{"formula": "SrPtAs2", "sg": "Cmcm", "xc": "DFT-r2SCAN", "unscreened plasma frequency [eV]": 4.45, "square root of the mean-square Fermi velocity [×10⁵ m/s]": 7.74, "figure of merit ρ0λ [×10⁻¹⁶ Ω m²]": 19.9, "lowest plasma frequency ωp [eV]": 2.65, "maximum plasma energy ħω_p [eV]": 5.60, "resistivity × MFP along the best axis [×10⁻¹⁶ Ω m²]": 14.2}
{"formula": "YSn3", "sg": "I4/mmm", "xc": "DFT-r2SCAN", "unscreened plasma frequency [eV]": 6.40, "square root of the mean-square Fermi velocity [×10⁵ m/s]": 8.44, "figure of merit ρ0λ [×10⁻¹⁶ Ω m²]": 10.9, "lowest plasma frequency ωp [eV]": 5.38, "maximum plasma energy ħω_p [eV]": 6.85, "resistivity × MFP along the best axis [×10⁻¹⁶ Ω m²]": 9.97}
{"formula": "ScPdAl2", "sg": "Cmcm", "xc": "DFT-r2SCAN", "unscreened plasma frequency [eV]": 3.96, "square root of the mean-square Fermi velocity [×10⁵ m/s]": 4.99, "figure of merit ρ0λ [×10⁻¹⁶ Ω m²]": 16.9, "lowest plasma frequency ωp [eV]": 3.12, "maximum plasma energy ħω_p [eV]": 4.63, "resistivity × MFP along the best axis [×10⁻¹⁶ Ω m²]": 12.9}
{"formula": "BaPt2Ga2", "sg": "P4/nmm", "xc": "DFT-r2SCAN", "unscreened plasma frequency [eV]": 4.51, "square root of the mean-square Fermi velocity [×10⁵ m/s]": 5.89, "figure of merit ρ0λ [×10⁻¹⁶ Ω m²]": 14.9, "lowest plasma frequency ωp [eV]": 2.62, "maximum plasma energy ħω_p [eV]": 5.20, "resistivity × MFP along the best axis [×10⁻¹⁶ Ω m²]": 11.2}
{"formula": "CaLa2Ir", "sg": "R-3m", "xc": "DFT-r2SCAN", "unscreened plasma frequency [eV]": 3.21, "square root of the mean-square Fermi velocity [×10⁵ m/s]": 4.09, "figure of merit ρ0λ [×10⁻¹⁶ Ω m²]": 20.6, "lowest plasma frequency ωp [eV]": 3.19, "maximum plasma energy ħω_p [eV]": 3.23, "resistivity × MFP along the best axis [×10⁻¹⁶ Ω m²]": 20.6}
{"formula": "Eu6In2NH", "sg": "Fm-3m", "xc": "r²SCAN+rVV10", "unscreened plasma frequency [eV]": 1.65, "square root of the mean-square Fermi velocity [×10⁵ m/s]": 1.65, "figure of merit ρ0λ [×10⁻¹⁶ Ω m²]": 37.3}
{"formula": "In5Ga4Sn2", "sg": "C2/m", "xc": "DFT-r2SCAN", "unscreened plasma frequency [eV]": 6.15, "square root of the mean-square Fermi velocity [×10⁵ m/s]": 9.59, "figure of merit ρ0λ [×10⁻¹⁶ Ω m²]": 13.5, "lowest plasma frequency ωp [eV]": 4.71, "maximum plasma energy ħω_p [eV]": 6.81, "resistivity × MFP along the best axis [×10⁻¹⁶ Ω m²]": 11.1}
{"formula": "ZrNb4", "sg": "C2/m", "xc": "DFT-r2SCAN", "unscreened plasma frequency [eV]": 5.94, "square root of the mean-square Fermi velocity [×10⁵ m/s]": 4.16, "figure of merit ρ0λ [×10⁻¹⁶ Ω m²]": 6.37, "lowest plasma frequency ωp [eV]": 5.73, "maximum plasma energy ħω_p [eV]": 6.16, "resistivity × MFP along the best axis [×10⁻¹⁶ Ω m²]": 5.87}
{"formula": "La6In2NF", "sg": "Fm-3m", "xc": "r²SCAN+rVV10", "unscreened plasma frequency [eV]": 3.04, "square root of the mean-square Fermi velocity [×10⁵ m/s]": 4.21, "figure of merit ρ0λ [×10⁻¹⁶ Ω m²]": 23.5}
{"formula": "CaZn2Sn2", "sg": "C2/m", "xc": "DFT-r2SCAN", "unscreened plasma frequency [eV]": 1.86, "square root of the mean-square Fermi velocity [×10⁵ m/s]": 6.00, "figure of merit ρ0λ [×10⁻¹⁶ Ω m²]": 90.8, "lowest plasma frequency ωp [eV]": 1.31, "maximum plasma energy ħω_p [eV]": 2.57, "resistivity × MFP along the best axis [×10⁻¹⁶ Ω m²]": 51.4}
{"formula": "Ta3Mo13", "sg": "Amm2", "xc": "DFT-r2SCAN", "unscreened plasma frequency [eV]": 7.06, "square root of the mean-square Fermi velocity [×10⁵ m/s]": 8.00, "figure of merit ρ0λ [×10⁻¹⁶ Ω m²]": 8.40, "lowest plasma frequency ωp [eV]": 6.86, "maximum plasma energy ħω_p [eV]": 7.22, "resistivity × MFP along the best axis [×10⁻¹⁶ Ω m²]": 8.10}
{"formula": "YRh2Ga2", "sg": "I4/mmm", "xc": "DFT-r2SCAN", "unscreened plasma frequency [eV]": 5.09, "square root of the mean-square Fermi velocity [×10⁵ m/s]": 6.44, "figure of merit ρ0λ [×10⁻¹⁶ Ω m²]": 13.2, "lowest plasma frequency ωp [eV]": 4.48, "maximum plasma energy ħω_p [eV]": 6.14, "resistivity × MFP along the best axis [×10⁻¹⁶ Ω m²]": 10.3}
{"formula": "Zr2Ti", "sg": "Pnma", "xc": "DFT-r2SCAN", "unscreened plasma frequency [eV]": 2.33, "square root of the mean-square Fermi velocity [×10⁵ m/s]": 2.15, "figure of merit ρ0λ [×10⁻¹⁶ Ω m²]": 21.1, "lowest plasma frequency ωp [eV]": 2.03, "maximum plasma energy ħω_p [eV]": 2.62, "resistivity × MFP along the best axis [×10⁻¹⁶ Ω m²]": 18.2}
{"formula": "CaRh2Al9", "sg": "P6/mmm", "xc": "DFT-r2SCAN", "unscreened plasma frequency [eV]": 3.65, "square root of the mean-square Fermi velocity [×10⁵ m/s]": 8.52, "figure of merit ρ0λ [×10⁻¹⁶ Ω m²]": 32.8, "lowest plasma frequency ωp [eV]": 3.36, "maximum plasma energy ħω_p [eV]": 4.19, "resistivity × MFP along the best axis [×10⁻¹⁶ Ω m²]": 26.7}
{"formula": "Ni2Rh3O8", "sg": "C2/m", "xc": "r²SCAN+U", "unscreened plasma frequency [eV]": 1.20, "square root of the mean-square Fermi velocity [×10⁵ m/s]": 1.18, "figure of merit ρ0λ [×10⁻¹⁶ Ω m²]": 44.7, "lowest plasma frequency ωp [eV]": 0.42, "maximum plasma energy ħω_p [eV]": 1.77, "resistivity × MFP along the best axis [×10⁻¹⁶ Ω m²]": 23.8}
{"formula": "RuPt", "sg": "P4/nmm", "xc": "DFT-r2SCAN", "unscreened plasma frequency [eV]": 7.43, "square root of the mean-square Fermi velocity [×10⁵ m/s]": 6.05, "figure of merit ρ0λ [×10⁻¹⁶ Ω m²]": 5.69, "lowest plasma frequency ωp [eV]": 5.61, "maximum plasma energy ħω_p [eV]": 8.19, "resistivity × MFP along the best axis [×10⁻¹⁶ Ω m²]": 4.64}